Calculated properties

| compound | case | functional | remark | result |
|---|---|---|---|---|
| a-In-Ga-O (cation ratio In:Ga = 1:5) | O atom (bonded to 1 In and 2 Ga at 1.80 to 2.07 Å), defect-free, quenched sample 8 | LAK on r2SCAN geometries | such values missed their lab check; a learned potential made the glass | ¹⁷O C_Q 4.59 MHz |
| a-In-Ga-O (cation ratio In:Ga = 1:2) | O atom (bonded to 3 Ga; 3.35 Å from the defect) at interstitial H (charge +1; as a hydroxyl; nearest metals Ga at 2.5 Å, Ga at 2.6 Å, Ga at 2.8 Å, Ga at 2.9 Å and In at 3.1 Å) | HSE06 on r2SCAN geometries | such values missed their lab check; a learned potential made the glass; includes a lasting rearrangement of the glass | ¹⁷O C_Q 5.79 MHz |
| a-Ga-Zn-O (cation ratio Ga:Zn = 2:1) | O atom (bonded to 1 Ga and 2 Zn; to 1 Ga and 3 Zn without the defect; 3.46 Å from the defect) at interstitial H (charge -1; as H on metal; nearest metals Ga at 1.5 Å, Zn at 2.2 Å, Ga at 2.7 Å, Ga at 3.2 Å and Zn at 3.7 Å) | LAK on r2SCAN geometries | such values missed their lab check; a learned potential made the glass; usually not the lowest form at this charge | ¹⁷O C_Q 4.06 MHz |
| a-In-Ga-O (cation ratio In:Ga = 2:1) | O atom (bonded to 2 In and 2 Ga at 1.82 to 2.53 Å), defect-free, quenched sample 6 | LAK on r2SCAN geometries | such values missed their lab check; a learned potential made the glass | ¹⁷O C_Q -2.98 MHz |
| a-In–Ga–Zn–O with cation ratio In:Ga:Zn = 4:1:1 | O atom (bonded to 2 In and 1 Zn at 1.84 to 2.06 Å), defect-free, quenched sample 6 | r2SCAN with semicore states | such values missed their lab check; a learned potential made the glass | ¹⁷O C_Q 5.47 MHz |
| amorphous In-Ga-Zn oxide (In:Ga:Zn = 1:2:1) | O atom (neighbours Zn at 1.99 Å (which has 4 O), Zn at 2.02 Å (5 O), In at 2.09 Å (5 O), In at 2.11 Å (6 O); 2.61 Å from the defect) at an O vacancy holding one H (charge +1; as H on metal; the missing O was bonded to 1 In and 2 Ga; nearest metals Ga at 1.6 Å, Ga at 2.8 Å, In at 2.8 Å, In at 2.9 Å and Zn at 3.2 Å) | HSE06 on r2SCAN geometries | such values missed their lab check; a learned potential made the glass | ¹⁷O C_Q 2.77 MHz; ηQ 0.23 |
| amorphous In-Zn oxide (In:Zn = 1:2) | O atom (bonded to 1 In and 3 Zn; 3.66 Å from the defect) at an O vacancy (charge +2; the missing O was bonded to 2 In and 2 Zn; nearest metals Zn at 2.2 Å, In at 2.5 Å, Zn at 2.6 Å, In at 2.6 Å and Zn at 3.3 Å) | r2SCAN meta-GGA | such values missed their lab check; a learned potential made the glass | ¹⁷O C_Q 1.96 MHz; ηQ 0.19 |
| a-Ga-Zn-O (cation ratio Ga:Zn = 1:5) | O atom (bonded to 2 Ga and 1 Zn at 1.86 to 2.06 Å), defect-free, quenched sample 4 | LAK on r2SCAN geometries | such values missed their lab check; a learned potential made the glass | ¹⁷O C_Q 4.11 MHz |
| amorphous In-Zn oxide (In:Zn = 1:5) | O atom (bonded to 1 In and 3 Zn; 2.93 Å from the defect) at interstitial H (charge +1; as a hydroxyl; nearest metals Zn at 2.4 Å, Zn at 2.4 Å, Zn at 2.6 Å, Zn at 2.6 Å and In at 2.7 Å) | HSE06 on r2SCAN geometries | such values missed their lab check; a learned potential made the glass | ¹⁷O C_Q 1.20 MHz |
| a-In–Ga–Zn–O with cation ratio In:Ga:Zn = 2:1:2 | O atom (bonded to 3 In and 1 Zn; 3.82 Å from the defect) at interstitial H (charge +1; as a hydroxyl; nearest metals Zn at 2.4 Å, Zn at 2.4 Å, In at 2.5 Å, In at 2.6 Å and Ga at 2.7 Å) | r2SCAN meta-GGA | such values missed their lab check; a learned potential made the glass | ¹⁷O C_Q -1.81 MHz; ηQ 0.62 |
| amorphous Ga-Zn oxide (Ga:Zn = 1:2) | O atom (bonded to 1 Ga and 3 Zn at 1.90 to 2.19 Å), defect-free, quenched sample 3 | LAK on r2SCAN geometries | such values missed their lab check; a learned potential made the glass | ¹⁷O C_Q 2.80 MHz |
| a-In–Ga–Zn–O with cation ratio In:Ga:Zn = 1:3:6 | O atom (bonded to 1 In, 1 Ga and 1 Zn; 3.90 Å from the defect) at interstitial H (charge -1; as a hydroxyl; nearest metals Ga at 2.3 Å, Zn at 2.3 Å, Zn at 2.6 Å, Zn at 2.7 Å and Zn at 2.8 Å) | HSE06 on r2SCAN geometries | such values missed their lab check; a learned potential made the glass; metals trap two of the electrons, and in HSE06 such forms are almost never as stable as charge +1 | ¹⁷O C_Q 6.05 MHz |
| amorphous In-Ga-Zn oxide (In:Ga:Zn = 1:1:2) | O atom (bonded to 1 In, 1 Ga and 2 Zn at 1.79 to 2.39 Å), defect-free, quenched sample 7 | r2SCAN with semicore states | such values missed their lab check; a learned potential made the glass | ¹⁷O C_Q 3.16 MHz |
| amorphous InGaZnO4 of low density (5.53 g/cm³) | O atom (bonded to 2 In and 1 Ga; 2.68 Å from the defect) at interstitial H (charge +1; as a hydroxyl; nearest metals In at 2.7 Å, In at 2.8 Å, In at 3.0 Å, Ga at 3.2 Å and Ga at 3.3 Å) | HSE06 on r2SCAN geometries | such values missed their lab check; a learned potential made the glass; includes a lasting rearrangement of the glass | ¹⁷O C_Q 5.19 MHz |
| a-In–Ga–Zn–O with cation ratio In:Ga:Zn = 5:1:6 | O atom (bonded to 2 In and 3 Zn; to 2 In and 2 Zn without the defect; 3.99 Å from the defect) at an O vacancy (charge 0; the missing O was bonded to 1 In, 1 Ga and 2 Zn; nearest metals Ga at 1.4 Å, Zn at 1.6 Å, Zn at 1.7 Å, In at 2.7 Å and Zn at 3.3 Å) | HSE06 on r2SCAN geometries | such values missed their lab check; a learned potential made the glass | ¹⁷O C_Q -3.87 MHz |
| amorphous Ga-Zn oxide (Ga:Zn = 5:1) | O atom (bonded to 2 Ga and 1 Zn; 3.28 Å from the defect) at interstitial H (charge +1; as a hydroxyl; nearest metals Ga at 2.4 Å, Zn at 2.5 Å, Zn at 2.5 Å, Ga at 2.6 Å and Ga at 2.8 Å) | LAK on r2SCAN geometries | such values missed their lab check; a learned potential made the glass; the sign means little, as η is near 1 | ¹⁷O C_Q -3.45 MHz |
| a-In–Ga–Zn–O with cation ratio In:Ga:Zn = 1:4:1 | O atom (bonded to 2 In and 1 Ga; 3.13 Å from the defect) at an O vacancy holding two H (charge 0; as two H on metals; the missing O was bonded to 3 Ga; nearest metals Ga at 2.1 Å, Ga at 2.3 Å, Ga at 2.9 Å, Zn at 3.0 Å and Ga at 3.2 Å) | HSE06 on r2SCAN geometries | such values missed their lab check; a learned potential made the glass; includes a lasting rearrangement of the glass | ¹⁷O C_Q 5.78 MHz |
| a-In–Ga–Zn–O with cation ratio In:Ga:Zn = 5:1:3 | O atom (of a hydroxyl; neighbours In at 2.21 Å (which has 6 O), In at 2.24 Å (5 O), In at 2.37 Å (6 O); H at 0.992 Å; 0.99 Å from the defect) at interstitial H (charge +1; as a hydroxyl; nearest metals Ga at 2.5 Å, In at 2.6 Å, In at 2.6 Å, In at 2.9 Å and In at 3.1 Å) | r2SCAN meta-GGA | such values missed their lab check; a learned potential made the glass | ¹⁷O C_Q -4.90 MHz; ηQ 0.50 |
| amorphous In-Ga-Zn oxide (In:Ga:Zn = 1:1:4) | O atom (bonded to 2 In and 2 Zn; 3.34 Å from the defect) at interstitial H (charge -1; as a hydroxyl; nearest metals Ga at 2.5 Å, Zn at 2.6 Å, Zn at 2.6 Å, Zn at 2.9 Å and Ga at 2.9 Å) | HSE06 on r2SCAN geometries | such values missed their lab check; a learned potential made the glass; it may ionize in a larger cell; metals trap two of the electrons, and in HSE06 such forms are almost never as stable as charge +1; the sign means little, as η is near 1 | ¹⁷O C_Q 2.19 MHz |
| a-In-Zn-O (cation ratio In:Zn = 2:1) | O atom (bonded to 2 In and 2 Zn at 1.94 to 2.24 Å) (the higher in coupling of 2 such), defect-free, quenched sample 7 | r2SCAN with semicore states | such values missed their lab check; a learned potential made the glass | ¹⁷O C_Q -1.90 MHz |
| a-In–Ga–Zn–O with cation ratio In:Ga:Zn = 10:1:1 | O atom (bonded to 3 In; 3.86 Å from the defect) at interstitial H (charge -1; as a hydroxyl; nearest metals Ga at 2.5 Å, In at 2.7 Å, In at 2.9 Å, In at 2.9 Å and In at 2.9 Å) | LAK on r2SCAN geometries | such values missed their lab check; a learned potential made the glass; metals trap two of the electrons, and in HSE06 such forms are almost never as stable as charge +1; the sign means little, as η is near 1 | ¹⁷O C_Q 2.62 MHz |
| a-In–Ga–Zn–O with cation ratio In:Ga:Zn = 3:1:1 | O atom (bonded to 2 In and 1 Zn; 3.89 Å from the defect) at an O vacancy holding two H (charge +2; as one H on metal and a hydroxyl; the missing O was bonded to 3 In and 1 Zn; nearest metals In at 2.1 Å, In at 2.2 Å, Zn at 2.7 Å, In at 2.7 Å and Zn at 2.9 Å) | r2SCAN meta-GGA | such values missed their lab check; a learned potential made the glass | ¹⁷O C_Q 5.94 MHz; ηQ 0.13 |
| a-In–Ga–Zn–O with cation ratio In:Ga:Zn = 2:3:1 | O atom (bonded to 1 In and 2 Ga; 3.26 Å from the defect) at an O vacancy (charge 0; the missing O was bonded to 2 In and 2 Ga; nearest metals Ga at 1.6 Å, In at 1.8 Å, In at 2.5 Å, Ga at 2.8 Å and Zn at 2.9 Å) | LAK on r2SCAN geometries | such values missed their lab check; a learned potential made the glass | ¹⁷O C_Q 5.37 MHz |
| a-In–Ga–Zn–O with cation ratio In:Ga:Zn = 3:2:1 | O atom (bonded to 1 In, 1 Ga and 1 Zn; 3.94 Å from the defect) at an O vacancy with one H 3.5 Å away (charge -1; as H on metal; the missing O was bonded to 1 Ga and 3 Zn; the metals nearest to the vacant site are Zn at 1.5 Å, Ga at 1.7 Å, Zn at 2.0 Å, In at 3.3 Å and Ga at 3.5 Å) | r2SCAN meta-GGA | such values missed their lab check; a learned potential made the glass; metals trap two of the electrons, and in HSE06 such forms are almost never as stable as charge +1; the sign means little, as η is near 1 | ¹⁷O C_Q -2.97 MHz; ηQ 0.99 |